First-principles data

YTiAl4 in F-43m by r2SCAN => states at the Fermi level 0.34 per eV per atom
Pd4Pt2Zn in C2/m by r2SCAN => mean Bader charge (Pd) -0.05 e, mean Bader charge (Pt) -0.21 e, mean Bader charge (Zn) 0.63 e
CsGaUS4 in P21/m by r2SCAN+rVV10 => nearest neighbours (Ga–S) 2.23 Å, nearest neighbours (U–S) 2.69 Å, nearest neighbours (Cs–S) 3.35 Å
Ti3VN4 in Pm-3m by r2SCAN => volume 9 Å³/atom
MgCdTe2 in Cm by r2SCAN+rVV10 => electron density of states mass 0.16 m_e, effective density of conduction states at 300 K 1.6e+18 per cm³, distance to the next conduction band 0.68 eV, hole mass 0.78 m_e, hole density of states mass 1.5 m_e, effective density of valence states at 300 K 4.8e+19 per cm³
TiTeSe4 in Imma by r2SCAN+rVV10 => volume 26 Å³/atom
CaSc5 in Cm by r2SCAN => log moment slope with log volume 0.02, hydrostatic bulk modulus 46.0 GPa
LaTcNiSi2 in I-4m2 by r2SCAN => mean Bader charge (La) 1.53 e, mean Bader charge (Tc) -0.77 e, mean Bader charge (Ni) -0.42 e, mean Bader charge (Si) -0.17 e
Ba2ScAlTe5 in Cmc21 by r2SCAN+rVV10 shifted to the HSE06 gap => refractive index at long wavelengths 2.67, electronic permittivity 7.14, refractive index at 589 nm 3.07, birefringence at long wavelengths 0.072, birefringence at 589 nm 0.216, onset of direct absorption at 1 per μm 2.05 eV
La5Pb3Se in P63/mcm by r2SCAN => formation energy -1.2 eV/atom
Sr4Bi2O in P21/m by r2SCAN+rVV10 => nearest neighbours (Sr–O) 2.29 Å, nearest neighbours (Sr–Bi) 3.28 Å
Sr3Bi2F in Pnma by r2SCAN+rVV10 => mean Bader basin volume (Sr) 21.1 Å³, mean Bader basin volume (Bi) 57.9 Å³, mean Bader basin volume (F) 16.0 Å³
MnRh4CuIn2 in P4/mmm by r2SCAN => bulk modulus 180 GPa
CaLaSi in Pnma by r2SCAN => resistivity times mean free path along worst axis 175 ×10⁻¹⁶ Ω m², spin polarisation of current 47 %
C15 NbCr2 by r2SCAN => elastic constant (C11) 311 GPa, elastic constant (C12) 210 GPa, elastic constant (C44) 73.9 GPa
Sc6SnAs2Se3 in C2/m by r2SCAN => mean Bader charge (Sc) 1.62 e, mean Bader charge (Sn) -1.67 e, mean Bader charge (As) -1.82 e, mean Bader charge (Se) -1.46 e
BaFe2O4 in Cmc21 by HSE06 => sizes of the largest moments within atomic spheres (Fe) 3.72 μB [experiment: ordered moment = 4.58 μB (for Fe)]
TiPd3Al in Cmcm by r2SCAN => interband ε2 (0.5 eV) 63, interband ε2 (0.75 eV) 39, interband ε2 (1 eV) 25, interband ε2 (1.25 eV) 19, interband ε2 (1.5 eV) 20, interband ε2 (2 eV) 18
YbTc2O8 in P-3m1 by r2SCAN+rVV10 => wavelength (dip in reflectance) 670 nm, reflectance (dip in reflectance) 9 %
Ba2SrPd4Bi3 in P-4m2 by r2SCAN+rVV10 => volume 27 Å³/atom
GdCrTeO6 in P-31c by r2SCAN+U => field gradient Vzz (Gd) -8.54 ×10²¹ V/m², field gradient's asymmetry (Gd) 0.00, quadrupole coupling size (Gd) 262 MHz, highest NQR line (Gd) 131 MHz, field gradient Vzz (Cr) 0.92 ×10²¹ V/m², field gradient's asymmetry (Cr) 0.01
Zr2TiPt in P4/mmm by r2SCAN => calculated band gap 0.0 eV
PtAgZn6 in P-6m2 by r2SCAN => nearest neighbours (Zn–Zn) 2.71 Å, nearest neighbours (Ag–Zn) 2.72 Å, nearest neighbours (Pt–Zn) 2.72 Å
Rb3H3As2O8 in P1 by r2SCAN => electrons per atom (filled shells, As 4p) 1.2, band centre from the valence band top (filled shells, As 4p) -4.17 eV, electrons per atom (filled shells, O 2p) 5.0, band centre from the valence band top (filled shells, O 2p) -2.04 eV